First-principles data

beta-cadmium oxalate / an optimally tuned hybrid (PBE-based) / tuned SR EXX fraction: 32.1 % / WF spread Ω for the orbital used to tune the hybrid: 0.92 Å²
scandium indium sulfide ScInS3 (space group I41/amd) / an optimally tuned hybrid (PBE-based) / tuned SR EXX fraction: 29.9 % / WF spread Ω for the orbital used to tune the hybrid: 2.11 Å²
Mg3TeSe2 (space group Cc) / an optimally tuned hybrid (PBE-based) / tuned SR EXX fraction: 44.3 % / WF spread Ω for the orbital used to tune the hybrid: 2.75 Å²
AgAlSiTe4 (space group I-4) / an optimally tuned hybrid (PBE-based) / tuned SR EXX fraction: 32.4 % / WF spread Ω for the orbital used to tune the hybrid: 3.22 Å²
calcium zinc nitride Ca2ZnN2 (space group I4/mmm) / an optimally tuned hybrid (PBE-based) / tuned SR EXX fraction: 16.9 % / WF spread Ω for the orbital used to tune the hybrid: 2.02 Å²
strontium gallium arsenide SrGa2As2 (space group P2/m) / an optimally tuned hybrid (PBE-based) / tuned SR EXX fraction: 25.9 % / WF spread Ω for the orbital used to tune the hybrid: 3.63 Å²
barium zirconium nitride BaZrN2 (space group P4/nmm) / an optimally tuned hybrid (PBE-based) / tuned SR EXX fraction: 14.8 % / WF spread Ω for the orbital used to tune the hybrid: 2.66 Å²
barium indium oxide Ba5In6O14 (space group Cmc21) / an optimally tuned hybrid (PBE-based) / tuned SR EXX fraction: 23.8 % / WF spread Ω for the orbital used to tune the hybrid: 1.48 Å²
GeSi2O6 (space group C2/c) / an optimally tuned hybrid (PBE-based) / tuned SR EXX fraction: 35.8 % / WF spread Ω for the orbital used to tune the hybrid: 1.36 Å²
zinc pyroarsenate (space group C2/m) / an optimally tuned hybrid (PBE-based) / tuned SR EXX fraction: 29.1 % / WF spread Ω for the orbital used to tune the hybrid: 0.83 Å²
titanium tungsten oxide TiW2O8 (space group C2/m) / an optimally tuned hybrid (PBE-based) / tuned SR EXX fraction: 23.2 % / WF spread Ω for the orbital used to tune the hybrid: 1.08 Å²
wurtzite-derived Zn2PN3 / an optimally tuned hybrid (PBE-based) / tuned SR EXX fraction: 25.0 % / WF spread Ω for the orbital used to tune the hybrid: 1.35 Å²